According to DD-r²SCAN, Zn at a substitutional site paired with a Cr interstitial defect in Si (overall spin moment 4 μB when the defect charge is 0, 5 μB when it is -1) has an offset ΔQ of the potential energy curve minima for charge states 0 and -1 of 1.28 amu^½ Å and a maximum displacement of any atom between the q = 0 and q = -1 geometries of 0.08 Å.
At the r²SCAN+rVV10 level, the etch step CH3F(g) → CH3 (on 1 As) + F (on 1 Ga) (CH3F breaking its C-F bond) on bare (110)-oriented In₀.₅Ga₀.₅As substrate (simulation cell of 1.46 nm²) (remark: not checked against measurements; the alloy is an ordered stand-in) shows an E_ads of the reactant (negative if bound) of -0.47 eV and an energy of the product state with respect to the non-interacting reactants of -1.53 eV.
At the PBE0-D3(BJ)//ωB97X-D3(BJ) level, the protolytic elimination of HCl from Hf(NH₂)Cl₃ + NH₃ to form Hf(NH₂)₂Cl₂ in the gas phase (remark: the same calculation in ωB97M-V missed its lab check on transition metals' reaction enthalpies) shows an enthalpy of reaction at 298 K of 85.5 kJ mol⁻¹.
At the HSE06 on r²SCAN geometries level, a Ga atom (bonded to 4 O at 1.80 to 1.89 Å) in amorphous In-Ga-Zn-O (In:Ga:Zn = 1:3:2) (pristine structure from quench run 6) (remark: such values missed their lab check; a learned potential made the glass) shows a ⁷¹Ga quadrupole coupling C_Q (eQV_zz/h) of -17.8 MHz.
According to DFT (r2SCAN), P replacing N paired with a N-site vacancy in GaN (overall spin moment 0 μB when the defect charge is +3, 1 μB when it is +2) (remark: one charge is never the lowest (negative U); one charge would lose its carrier to a band; this method missed its lab check) has a (2+/3+) charge transition level above the VBM of -0.09 eV and a (2+/3+) charge transition level below the CBM of 2.46 eV.
At the HSE06 on r²SCAN geometries level, an O atom (bonded to 4 In; 3.56 Å from the defect) at an O vacancy (charge +2; the missing O was bonded to 4 In; nearest metals In at 2.5 Å, In at 2.5 Å, In at 2.5 Å, In at 2.7 Å and In at 3.5 Å) in amorphous In2O3 (remark: such values missed their lab check; a learned potential made the glass) shows a C_Q(¹⁷O) of -3.26 MHz.
At the harmonic transition-state theory on r²SCAN+rVV10//rev-vdW-DF2 level, the reaction HCOOH* → COOH* + H* on Ru(0001) precovered with 1.3 cod per nm² (1.59 nm² cell, cod: 1,5-cyclooctadiene) (remark: the same calculation in rev-vdW-DF2 missed its lab check on clean surfaces' barriers) shows a base-10 logarithm of the forward reaction rate constant in s⁻¹ at 200 °C of 12.3, a base-10 logarithm of the forward reaction rate constant in s⁻¹ at 300 °C of 12.3, a base-10 logarithm of the forward reaction rate constant in s⁻¹ at 400 °C of 12.4 and a log10 k_b (s⁻¹ per site, unit coverages) at 300 °C of 2.2.
At the r²SCAN-D4//ωB97X-D3(BJ) level, the gas-phase dissociative ionization e⁻ + MgCp(OSiMe3) → Mg(OSiMe3)⁺ (rearranged) + Cp + 2 e⁻ (remark: not checked against measurements) shows an E_th (thermochemical, 0 K) of 10.44 eV.
At the transition-state theory on rev-vdW-DF2//r²SCAN+rVV10 level, the reaction N-H* + SiMe4 → N-SiMe3* + CH4 (first ligand exchange) on (0001)-oriented beta-Si₃N₄ with surface concentrations of 6.0 NH₂/nm2 and 6.0 NH/nm2 (in-plane supercell area of 1.50 nm²) (remark: r2SCAN+rVV10 missed its lab check on barriers) shows a base-10 logarithm of the forward reaction rate constant (s⁻¹) from the adsorbed complex at 100 °C of -17.7, a base-10 logarithm of the forward reaction rate constant (s⁻¹) from the adsorbed complex at 200 °C of -11.4, a base-10 logarithm of the forward reaction rate constant (s⁻¹) from the adsorbed complex at 300 °C of -7.3 and a base-10 logarithm of the forward reaction rate constant (s⁻¹) from the adsorbed complex at 400 °C of -4.4.
According to DFT (r2SCAN), Ge replacing Al paired with Ge replacing Al in alpha-Al₂O₃ (net charge 0 e) (remark: such values missed their lab check) has an O 1s core-electron binding energy shift ΔCEBE referenced to defect-free bulk (initial-state model, mean of 3 atoms at a distance of 1.6 Å from the defect centre) of 0.17 eV, an O 1s core-electron binding energy shift ΔCEBE referenced to defect-free bulk (initial-state model, mean of 3 atoms at a distance of 2.8 Å from the defect centre) of -0.46 eV, an O 1s core-electron binding energy shift ΔCEBE referenced to defect-free bulk (initial-state model, mean of 3 atoms at a distance of 2.9 Å from the defect centre) of 0.55 eV and an O 1s core-electron binding energy shift ΔCEBE referenced to defect-free bulk (initial-state model, mean of 2 atoms at a distance of 4.6 Å from the defect centre) of -0.30 eV.
According to r²SCAN+rVV10, the band of the C-H stretch of CH3 bonded to C (the lower in wavenumber of 2 such; one mode per cell) at the reacting site after the step ZnEt2 → ZnEt* + Et* on bare Mo(110) (1.1 nm² cell) (remark: such values missed their lab check in r2SCAN+rVV10; the product may have lower forms) has a ν̃_harm of 2348 1/cm, an anharmonicity-corrected wavenumber (Morse model) of 2217 1/cm and a harmonic frequency of the deuterated isotopologue (D replacing H) of 1714 1/cm.
According to ωB97M-V/SMD//B3LYP-D4 with no outer waters and a literature proton hydration energy, the acid dissociation [Y(C₂H₆O₇P₂)(H₂O)₇]⁺(aq) ⇌ [Y(C₂H₅O₇P₂)(H₂O)₆](aq) + H₂O + H⁺(aq) (ligand, in any protonation state: 1-hydroxyethane-1,1-diphosphonate) (remark: this method missed its lab check; the method's mean absolute error on like measurements is 4.1 log units) has a pK_a at 25 °C of 2.6 and a Δ_rG° at 25 °C of 14.6 kJ mol⁻¹.
According to PBEsol on rescaled r²SCAN geometries, the bound B–vacancy pair, with the vacancy on the C site, in HfC in #225 (B coordinated by 6 Hf, vacancy formation energy included, B from B₂H₆ releasing H₂, removed C referenced to elemental C) (remark: not checked against measurements) has a heat of solution without zero-point correction of 1.29 eV and a dissolution energy with r2SCAN zero-point correction of 0.96 eV.
At the ωB97M-V//ωB97X-D3(BJ) level, gaseous SbCl2(NiPr2) (name: dichloro(diisopropylamido)antimony) (remark: not checked against measurements; the ion is at best metastable) shows an adiabatic IP of 7.77 eV.
According to RPBE ΔSCF on r²SCAN+rVV10 geometries, a C atom (in C9H15Pt; bonded to H, 2 C and Pt, and to Pt of the surface) of the adsorbed product of the step Pt(MeCp)Me3 → C9H15Pt* + H* (Pt(MeCp)Me3 dissociates at a C-H bond of the ring's methyl) on (2×2) phase of fcc-site O on Pt(111) at 1/4 ML coverage (0.94 nm⁻² coverage) (remark: its lab check passed, but had no case like this; the program warned about the relaxation's electronic state; the product may have lower forms) has a C 1s core-level binding energy relative to E_F (calibrated against one experimental peak) of 284.17 eV.
According to HISS, V_O defect in the interface region of a-ZrO₂ on a-Al₂O₃ (1.9 Å into the a-Al₂O₃ from interface 1) (remark: one site in one model; includes a wider rearrangement of the stack; a lower structure may be missing; the same calculation in HSE06 missed its lab check) has a thermodynamic transition level ε(+2/0) relative to the valence band maximum of amorphous ZrO₂ of 5.25 eV.
According to RPBE//r²SCAN+rVV10, the etch reaction CuCl2(s) + 2 SMe2(g) → CuCl2(SMe2)2(g) of bulk CuCl₂ crystal in C2/m (remark: only r2SCAN+rVV10 has a lab check's verdict) has a ΔE_overall per atom removed of -0.62 eV.
At the rev-vdW-DF2//r²SCAN+rVV10 level, rutile SnO₂(110), initially clean, with 9.3 adsorbed H per nm² (surface area of 1.29 nm² per cell) (remark: a rebuilt layer, which a real surface needn't reach; sensitive to the slab's thickness) shows a vacuum-level shift ΔE_vac from the unmodified surface, with the slab-interior potential as reference of -2.47 eV.
According to DFT (r2SCAN), InAlP₂, P-4m2 phase, with 1.56% of P replaced by O (3.4 × 10^20 cm^-3) (ordered alloy, periodically repeated neutral dopants, lattice constants fixed at the undoped r2SCAN values, no SOC) (remark: not checked against measurements; other states lie between the host-like edges) has a computed energy gap between the highest occupied and lowest unoccupied bands of the doped cell on the k-point mesh of 0.332 eV.
According to optB86b-vdW, a bilayer of α-In2Se3-type In2S3 (fourfold side down) on α-In2Se3-type In2S3 (fourfold side up) midway between AcBbA BcCaB and AcBbA CaAbC stacking (at 8 GPa vertical pressure, sites listed from the bottom up, capitals for anions) (remark: not checked against measurements; a layer's own planes slip at some shifts, so it may keep its form only by symmetry) has an energy (enthalpy) relative to AcBbA BcCaB stacking of 89.53 meV per unit cell and a van der Waals gap (distance between facing atomic planes) of 2.420 Å.
According to LAK on r²SCAN geometries, an O atom (bonded to 1 In and 2 Ga; 3.16 Å from the defect) at an O vacancy (charge 0; the missing O was bonded to 1 In and 2 Ga; nearest metals In at 1.4 Å, Ga at 1.5 Å, Ga at 2.5 Å, In at 3.4 Å and Ga at 3.6 Å) in amorphous In-Ga oxide (In:Ga = 1:5) (remark: such values missed their lab check; a learned potential made the glass) has a C_Q(¹⁷O) of 5.67 MHz.
According to RPA@PBEsol//r²SCAN+rVV10, the reaction O(surface) + H2S(g) → S(surface) + H2O(g) on initially bare tetragonal SrTiO3(001), SrO-ended, after replacing 2.5 O per nm² by S (surface area of 1.21 nm² per cell) (remark: not checked against measurements) has a ΔE_r averaged over coverage from 0 to this value of -1.14 eV.
According to r²SCAN+rVV10, the reaction H(g) + NH2* → NH* + H2(g) (abstraction by a radical) at a surface Si atom on otherwise H-covered cubic SiC(001)-2×1 (3C polytype) (co-adsorbed H on an adjacent Si, slab supercell with 1.52 nm² surface area per side) (remark: an electron probably moves on adsorption; the surface has already gained unpaired spins) has a ΔZPE‡ (transition state minus adsorbed state) of -0.23 eV and a change in the pre-reaction adsorption energy on including ZPE of 0.19 eV.
At the r²SCAN+rVV10 level, Al₀.₇₅Sc₀.₂₅N, layered hexagonal, buckling suppressed by constraint, Zr dopant on 6.25% and compensating V_cation on 2.08% of cation sites (ε_xx = ε_yy = +2% referred to the wurtzite phase's (0001) plane, one SQS realization, Al₃₂Sc₁₂Zr₃N₄₈) shows an effective coordination number of Al of 4.0, an average length of bonds to Al of 1.914 Å, an effective coordination number of Sc of 4.6, an average length of bonds to Sc of 2.081 Å, an effective coordination number of Zr of 4.6 and an average length of bonds to Zr of 2.076 Å.